Calculated properties

Q: What does r2SCAN give for the Ti-Mn-Co compound Ti2MnCo3 in P-3m1?
A: The bulk modulus is 165 GPa.